Simulation summary

| Compound | Symmetry | Case | Method | Remark | Result |
|---|---|---|---|---|---|
| silicon (Si) | - | Ti at a substitutional site, charge -1, spin 1/2, about D2d symmetry, nucleus: Si with 4 Si at 2.34 to 2.36 Å, 3.87 Å from the atom with the most spin, mean of 4 alike | r2SCAN on HSE06 geometries | sensitive to the k-mesh; the isotropic part lacks core polarization | isotropic ²⁹Si hyperfine coupling a -0.02 MHz; axial ²⁹Si hyperfine coupling b (A∥ = a + 2b) -0.09 MHz |
| an O vacancy in amorphous In-Zn oxide (In:Zn = 2:1) | - | 168-atom sample no. 5 | HISS + transition-state theory with r2SCAN prefactors | a learned potential made the glass; not checked against measurements; corrected for the glass's own relaxation | activation energy of the defect's diffusivity (charge +2, 100 to 400 °C) 1.16 eV; log10 of the diffusivity's Arrhenius prefactor in cm²/s (charge +2, 100 to 400 °C) -0.7 |
| free-standing (110) slab of polar orthorhombic (Pca21) Hf0.5Zr0.5O2 with 8 cation layers | - | polar axis c, Hf and Zr in alternate planes, with 1 H2O taken up on each face per 37 Å² cell | r2SCAN+rVV10 | not checked against measurements | change from the bulk in the spacing between cation layers 1 and 2 (counted from the surface, mean of both faces) -7.5 %; change from the bulk in the spacing between cation layers 2 and 3 (counted from the surface, mean of both faces) 3.3 %; change from the bulk in the spacing between cation layers 3 and 4 (counted from the surface, mean of both faces) -1.9 %; change from the bulk in the spacing between cation layers 4 and 5 (counted from the surface, mean of both faces) 1.0 % |
| isolated carbon adatom on an unsupported 2H-WSe2 monolayer | - | - | HSE06 hybrid DFT | the same atoms are lower as another defect; such values missed their lab check | transition level above valence band (+2/+1) -0.10 eV; transition level below conduction band (+2/+1) 2.18 eV; transition level relative to the vacuum level (+2/+1) -5.58 eV; transition level above valence band (+1/0) 0.79 eV; transition level below conduction band (+1/0) 1.28 eV; transition level relative to the vacuum level (+1/0) -4.68 eV |
| SiO2 on unstrained Si0.5Ge0.5(001) | - | Si atom (bonded to 1 O at 1.68 Å and 3 Si at 2.33 to 2.44 Å; 0.8 Å into the Si0.5Ge0.5 from the interface) in a stack | HSE06 hybrid DFT | one small model of the interface; the alloy is an ordered stand-in | intrinsic-atomic-orbital (IAO) charge of Si (ground state) 0.49 e |
| amorphous InGaO_x (In/Ga = 3/1) | - | In atom (bonded to 5 O at 2.07 to 2.30 Å), defect-free, quenched sample 4 | r2SCAN meta-GGA | such values missed their lab check, which had only other elements; a learned potential made the glass | quadrupole coupling C_Q of ¹¹⁵In 295 MHz; field-gradient asymmetry η 0.33 |
| gaseous MoO2(NMe2)2⁺ | - | doublet, cation of: bis(dimethylamido)dioxomolybdenum | ωB97X-D3(BJ) | - | zero-point energy 4.630 eV |
| hexagonal titanium diboride (TiB2) | P6/mmm | Ag solute, rich limits set by the pure elements or spontaneous vacancies, ignoring other compounds | optB86b-vdW on r2SCAN geometries | not checked against measurements; may not be converged with the cell's size; this route is in doubt | equilibrium activation energy of diffusion as an interstitial, from its most stable site (Ti-rich) 7.91 eV; equilibrium activation energy of diffusion as an interstitial, from its most stable site (B-rich) 10.10 eV |